Computed values

WSe2, W recoil, 2H, 6-fold Se-coordinated PKA, 150 atoms, T = 0 K, r2SCAN+rVV10 lattice constants, PKA direction [-1 0.52 0.48 0.11] at 36° to a bond, impact parameter 0.9 Å on the W atom 3.2 Å ahead, one run, E_PKA = 51.4 eV by r²SCAN molecular dynamics → recoil atom kinetic energy after 1058.43 fs 0.08 eV
HfO2, O recoil, monoclinic baddeleyite, a < b < c, β = 99°, PKA coordinated by 3 Hf, 192-atom supercell at 0 K, recoil direction about 3° from [001] and 69° from the direction to a bonded neighbor, impact parameter 1.0 Å to the O atom 2.6 Å ahead, single trajectory at a PKA energy of 24.8 eV by r²SCAN molecular dynamics (remark: may be off, as a trajectory didn't conserve energy well) → recoil atom kinetic energy after 311.49 fs 0.01 eV, recoil atom kinetic energy after 468.99 fs 0.05 eV, recoil atom kinetic energy after 701.48 fs 0.01 eV
SiO2, Si recoil, alpha-quartz phase, 4 bonds to oxygen, simulation cell of 180 atoms at 0 K, initial velocity roughly 3° from [0001] and 42° from head-on to a bonded neighbour, O atom 4.3 Å forward along that line and 0.9 Å off it, one run with recoil energy 46.9 eV by r²SCAN molecular dynamics → recoil atom kinetic energy after 36.71 fs 6.55 eV, recoil atom kinetic energy after 55.16 fs 4.13 eV, recoil atom kinetic energy after 82.89 fs 0.93 eV, recoil atom kinetic energy after 124.14 fs 0.15 eV, recoil atom kinetic energy after 184.8 fs 0.25 eV, recoil atom kinetic energy after 275.71 fs 0.40 eV